Formula  Space group  System  Theory  Remark  Result
hydroxyl-covered (0001) face of alpha-Al2O3 with 15.3 bridged OH groups/nm²  -  band of the bend of OH bonded to two Al (the higher in wavenumber of 2 such; 5 modes per cell) at the reacting site before the step O-H* + RuCp2 → O-Ru(C5H5)* + CpH, 1.4 nm² surface cell  PBEsol  such values missed their lab check in r2SCAN+rVV10  mean harmonic wavenumber weighted by IR intensity 910 cm-1
alpha-cristobalite SiO2 (101) surface carrying 4.9 × 10¹⁴ single silanols/cm²  -  band of the O-H stretch of weakly hydrogen-bonded OH bonded to Si (the lower in wavenumber of 2 such; one mode per cell) at the reacting site before the step Ge-O-H* + HfCl4 → Ge-O-HfCl3* + HCl (earlier: GeCl4 binds at O-H and loses Cl as HCl, then H2O replaces the grafted group's Cl with OH, releasing HCl (three times)), 1.6 nm² surface cell  rev-vdW-DF2  such values missed their lab check in r2SCAN+rVV10  harmonic vibrational frequency 3541 cm-1
cubic Y2O3  Ia-3  Ge dopant on an Y site neighboring a N dopant on an O site, charge +1, C1 symmetry, local vibrational mode: the 2nd highest of 4, mainly a stretch of Ge-N  HSE06 at r²SCAN's lattice  its lab check passed, but had no case like this  harmonic frequency 661 cm-1
indium phosphide (InP)  -  Cd dopant on an In site neighboring a N dopant on a P site, charge -1, C3v symmetry, local vibrational mode: the 2nd highest of 2  HSE06 at r²SCAN's lattice  -  harmonic vibrational frequency (64-site supercell, single k-point) 400 cm-1
gallium phosphide (GaP)  -  O dopant on a P site, charge +1, C3v symmetry, local vibrational mode: the 2nd highest of 2 found about its light atoms, in a phonon gap  PBEsol at r²SCAN's lattice  its lab check passed, but had no case like this  harmonic vibrational frequency (64-site supercell, single k-point) 266 cm-1
amorphous Si3N4 with surface NH2 (4.3 nm⁻²) and NH (4.3 nm⁻²)  -  band of the scissor of NH2 bonded to Si (4 modes per cell) at the reacting site before the step N-H* + SiMe3(NMe2) → N-SiMe3* + HNMe2, 1.2 nm² surface cell  r²SCAN+rVV10  such values missed their lab check in r2SCAN+rVV10; one small patch, and a learned potential made the glass  mean harmonic wavenumber weighted by IR intensity 1551 cm-1; harmonic frequency ω of the deuterated analog (D for H) 1162 cm-1
HfZrO4  Pc  N on O's site next to Sr on Hf's site, polar orthorhombic phase, Hf and Zr in alternate (001) planes, charge +2, at a 3-fold site of O, C1 symmetry, local vibrational mode: the 2nd highest of 2, an asymmetric O-N-O stretch  PBEsol at r²SCAN's lattice  its lab check passed, but had no case like this  harmonic frequency 998 cm-1
gallium nitride (GaN)  -  B dopant on a Ga site neighboring a Cd dopant on a Ga site, charge -1, C1 symmetry, local vibrational mode: the highest of 7, mainly a stretch of N-B  HSE06 at r²SCAN's lattice  -  harmonic frequency 851 cm-1
bare InAs(110) surface  -  band of the rock of CH3 bonded to N (the lower in wavenumber of 2 such; 3 modes per cell) at the reacting site after the step SiMe3(NMe2) → SiMe3* + NMe2*, 1.6 nm² surface cell  PBEsol  the product may have lower forms  mean harmonic wavenumber weighted by IR intensity 1070 cm-1
pristine Ru(0001) slab  -  gain peak (mostly the umbrella of CH3 bonded to three Ru) in the infrared difference spectrum (after less before, reacting groups only, field normal to the surface, 20 cm-1 line width) of the step NMe2* → NMe* + CH3* (earlier: NMe2 is adsorbed alone), 1.0 nm² surface cell  r²SCAN+rVV10  such values missed their lab check in r2SCAN+rVV10; the product may have lower forms  harmonic vibrational frequency 1183 cm-1
wurtzite ZnO  P63mc  Li on Zn's site, charge -1, C3v symmetry, local vibrational mode: the 2nd highest of 2, in a phonon gap  RPBE at r²SCAN's lattice  its lab check passed, but had no case like this  harmonic frequency 347 cm-1
hydroxylated anatase TiO2(001), with 4.7 terminal OH per nm²  -  band of the bend of OH bonded to Ti (mixed with the Ti-O stretch of OH bonded to Ti; the 2nd highest in wavenumber of 4 such; 2 modes per cell), 1.3 nm² cell  r²SCAN+rVV10  such values missed their lab check in r2SCAN+rVV10; the real surface's full reconstruction is left out  mean harmonic wavenumber weighted by IR intensity 888 cm-1; harmonic frequency ω of the deuterated analog (D for H) 646 cm-1
pristine W(110) slab  -  band of the symmetric W-O stretch of O bonded to Mo and two W (mixed with the Mo-O stretch of O bonded to Mo and two W; one mode per cell) at the reacting site after the step MoO2Cl2 → MoO2Cl* + Cl*, 1.1 nm² surface cell  r²SCAN+rVV10  such values missed their lab check in r2SCAN+rVV10; the product may have lower forms  harmonic vibrational frequency 441 cm-1
aluminum nitride (AlN)  -  N interstitial, charge +3, Cs symmetry, local vibrational mode: the only one, mainly a stretch of N-N  PBEsol at r²SCAN's lattice  -  harmonic frequency 2016 cm-1
C  Fd-3m  B on C's site next to Mg on C's site, charge 0, Cs but nearly C3v symmetry, local vibrational mode: the highest of 2, mainly a stretch of C-B  PBEsol at r²SCAN's lattice  -  harmonic frequency 1377 cm-1
adsorbate-free Si(100) with tilted dimers in a p(2×2) arrangement  -  band of the rock of CH3 bonded to C (mixed with the rock of CH3 bonded to N; rock of CH2 bonded to C and N; the higher in wavenumber of 2 such; one mode per cell) at the reacting site after the step Hf(NEtMe)4 → Hf(NEtMe)3* + NEtMe*, 1.2 nm² surface cell  r²SCAN+rVV10  the product may have lower forms  harmonic vibrational frequency 1227 cm-1
c-BN  -  B vacancy neighboring interstitial H, charge -1, C1 but nearly C3v symmetry, local vibrational mode: the highest of 2, mainly a stretch of N-H  HSE06 at r²SCAN's lattice  -  harmonic frequency 3054 cm-1
diamond-cubic Ge  Fd-3m  C on Ge's site next to Sn on Ge's site, at the measured lattice, charge 0, C3v symmetry, local vibrational mode: the 2nd highest of 2  RPBE  -  harmonic vibrational frequency (64-site supercell, single k-point) 491 cm-1
a-InGaZnO4 surface at a coverage of 6.9 OH/nm²  -  band of the C-C stretch of CH3 bonded to C (mixed with the twist of SiH2 bonded to N and O; Si-N stretch of NH bonded to C and Si; the 3rd highest in wavenumber of 4 such; one mode per cell) at the reacting site before the step O-SiH2(NHtBu)* + H2O → O-SiH2(OH)* + tBuNH2 (earlier: SiH2(NHtBu)2 binds at O-H and loses NHtBu as tBuNH2), 1.2 nm² surface cell  r²SCAN+rVV10  such values missed their lab check in r2SCAN+rVV10; one small patch, and a learned potential made the glass  harmonic vibrational frequency 826 cm-1
3C-SiC  -  Si vacancy neighboring interstitial H, 3C polytype, charge -1, C3v symmetry, local vibrational mode: the 2nd highest of 2, a bend or wag of H across its bond to C, 2-fold degenerate  PBEsol at r²SCAN's lattice  -  harmonic frequency 977 cm-1
cubic BAs  F-43m  C dopant on an As site neighboring a C dopant on an As site, charge 0, Cs symmetry, local vibrational mode: the highest of 12 found about its light atoms, mainly a stretch of B-C  RPBE at r²SCAN's lattice  the structure may be metastable in r2SCAN; further local modes may be missing  harmonic vibrational frequency (64-site supercell, single k-point) 917 cm-1
zinc blende Si0.5Ge0.5  -  Ge vacancy neighboring interstitial O, an ordered alloy, charge 0, C2v symmetry, local vibrational mode: the 4th highest of 5, mostly of atoms other than the defect's O  r²SCAN  -  harmonic frequency 422 cm-1
pristine Rh(111) slab  -  band of the rock of CH2 bonded to C and Rh (one mode per cell) at the reacting site after the step ZnEt2 → ZnEt* + Et*, 1.0 nm² surface cell  PBEsol  such values missed their lab check in r2SCAN+rVV10; the product may have lower forms  harmonic vibrational frequency 563 cm-1
cadmium telluride (CdTe)  -  As dopant on a Te site neighboring a Cl dopant on a Te site, charge 0, Cs symmetry, further mode above the host's phonon bands: the 2nd highest of 3, largest on an As with 4 Cd as neighbours  r²SCAN  the structure may be metastable in r2SCAN  harmonic frequency 213 cm-1
amorphous HfO2 with 6.7 OH per nm²  -  band of the bend of OH bonded to two Hf (the 4th highest in wavenumber of 6 such; 2 modes per cell), 1.2 nm² cell  PBEsol  such values missed their lab check in r2SCAN+rVV10; one small patch, and a learned potential made the glass  mean harmonic wavenumber weighted by IR intensity 716 cm-1
bixbyite In2O3  -  Si dopant on an In site neighboring an O interstitial, charge -1, C1 symmetry, local vibrational mode: the highest of 6 found about its light atoms, mainly a stretch of Si-O  RPBE at r²SCAN's lattice  its lab check passed, but had no case like this; further local modes may be missing  harmonic frequency 937 cm-1
pristine Ir(111) slab  -  band of the skeletal bend at C bonded to three C and Ru (mixed with the C-C stretch of CH2 bonded to two C; skeletal bend at CH bonded to two C and Ru; the lower in wavenumber of 2 such; one mode per cell) at the reacting site after the step Ru(EtCp)2 → C14H17Ru* + H* (Ru(EtCp)2 dissociates at a C-H bond of an ethyl's CH3), 1.0 nm² surface cell  PBEsol  such values missed their lab check in r2SCAN+rVV10; the product may have lower forms  harmonic vibrational frequency 591 cm-1
hydroxylated (001) surface of monoclinic ZrO2 with 7.5 bridging OH groups per nm²  -  band of the symmetric Mo-O stretch of O bonded to Mo and two Zr (mixed with the skeletal bend at Zr bonded to seven O; skeletal bend at Zr bonded to six O; one mode per cell) at the reacting site after the step O-H* + MoO2Cl2 → O-MoO2Cl* + HCl, 1.1 nm² surface cell  r²SCAN+rVV10  such values missed their lab check in r2SCAN+rVV10; the product may have lower forms; less sure, as it couples to atoms that were held  harmonic vibrational frequency 640 cm-1; harmonic frequency ω of the deuterated analog (D for H) 651 cm-1
hexagonal La2O3  P-3m1  Si dopant on a La site neighboring interstitial H, charge +2, C1 but nearly Cs symmetry, local vibrational mode: the 5th highest of 7, mainly a stretch of O-Si  r²SCAN  its lab check passed, but had no case like this; may depend on the cell's size and k-points  harmonic frequency 806 cm-1; harmonic vibrational frequency with silicon-30 substituted for the defect's silicon-28 atom 801 cm-1; harmonic LVM frequency with one ¹⁶O located 1.67 Å from the defect Si replaced by ¹⁸O 776 cm-1
pristine Al(111) slab  -  band of the symmetric Al-N stretch of N bonded to two Al and two C (mixed with the motion of the slab's own bonds; one mode per cell) at the reacting site after the step SiMe3* → SiMe2* + Me* (earlier: SiMe3(NMe2) dissociates at its bond to NMe2), 1.1 nm² surface cell  PBEsol  such values missed their lab check in r2SCAN+rVV10; the product may have lower forms  harmonic vibrational frequency 333 cm-1